First-principles data

In2AsPS2 (space group Pm) by HSE06 hybrid DFT (remark: doubtful: it includes the strain energy of another functional's geometry) => mixing energy relative to InAsS and InPS in the P21/m structure 0.889 meV per atom